When interstitial O in amorphous InGaZnO4 of low density (5.53 g/cm³) (at a site where it rests at charge 0 as a peroxide ion, with O bonded to Zn at 2.00 Å, Ga at 2.05 Å, In at 2.38 Å, and O bonded to Zn at 1.97 Å, Zn at 2.11 Å) is calculated with DD-PBE0 (remark: a learned potential made the glass; not checked against measurements, and a related check on crystals missed; a single hole may be bound too weakly; one site in one model; includes a lasting rearrangement of the glass), the charge-state transition level (0/−) under the CBM is 1.47 eV, the charge-state transition level (−/2−) under the CBM is 1.74 eV, the acceptor ionization energy (0/−) is 2.24 eV and the charge-state transition level (−/2−) referenced to the VBM is 1.97 eV. When the reaction Ir(cyclo[CCH2CH2CHCHCH2CH2CH])* → Ir* + cyclo[CCH2CH2CHCHCH2CH2CH]* on Ir(100) is calculated with harmonic transition-state theory on r2SCAN+rVV10//rev-vdW-DF2 (remark: the same calculation in rev-vdW-DF2 missed its lab check on barriers; a much lower path may exist; an earlier saddle may be higher; further bonds break past the saddle), the log10 of the forward rate coefficient in s⁻¹ at 200 °C is 2.6, the log10 of the forward rate coefficient in s⁻¹ at 300 °C is 4.5, the log10 of the forward rate coefficient in s⁻¹ at 400 °C is 5.7 and the 300 °C reverse rate constant per site at unit coverages, log10(k/s⁻¹) is 8.1. When CH<sub>3</sub>CH<sub>2</sub>O on Rh(111) in the presence of preadsorbed Cp (1.9 × 10¹⁴ cm⁻²) (1.57 nm² cell) is calculated with optB88-vdW//rev-vdW-DF2 (remark: the same calculation in rev-vdW-DF2 missed its lab check on clean surfaces), the formation energy relative to CH<sub>4</sub>(g), H<sub>2</sub>O(g) and H<sub>2</sub>(g) is 1.24 eV. When the band of the Si-O stretch of OH bonded to Si (the lower in wavenumber of 2 such; one mode per cell) at the reacting site after the step O-H* + Mo(NtBu)2(NMe2)2 → O-Mo(NtBu)2(NMe2)* + HNMe2 on α-cristobalite SiO<sub>2</sub>(101) with a single-silanol density of 4.9 nm⁻² (1.6 nm² cell) is calculated with rev-vdW-DF2 (remark: not checked against measurements; the product may have lower forms), the IR intensity per cell with the field normal to the surface is 38 km/mol.